DFT results

According to PBE, NaBiTi₂O₆ (sodium bismuth titanium oxide) (P4mm, #99) has a ΔHf of -2.40 eV atom⁻¹.
According to PBEsol, GaB3P4 (Cm) has a ΔHf of -0.26 eV atom⁻¹.